Computed values

At the r2SCAN+rVV10 level, SnBrF (space group #62) shows a magnetization M of 0.00 μB per atom.
At the r2SCAN meta-GGA level, CuGa3O5 (space group P-6m2) shows a magnetization M of 0.00 μB per atom.
At the r2SCAN meta-GGA level, YPd2In (space group P63/mmc) shows a magnetization M of 0.00 μB per atom.
According to r2SCAN+rVV10, YTeI (space group #59) has a magnetization M of 0.00 μB per atom.
At the r2SCAN+rVV10 level, NH$_4$AgMoS$_4$ (space group #82) shows a magnetization M of 0.00 μB per atom.
According to r2SCAN+rVV10, AlCs$_2$BS$_4$ (space group #5) has a magnetization M of 0.00 μB per atom.
At the r2SCAN meta-GGA level, RhFe$_3$ (space group #225) shows a magnetization M of 2.40 μB per atom. In the lab, Fe0.75Rh0.25 (alloy) shows a saturation moment per atom of 2.39 μB (0 K).
According to r2SCAN meta-GGA, IrCaRbH$_6$ (space group #216) has a magnetization M of 0.00 μB per atom.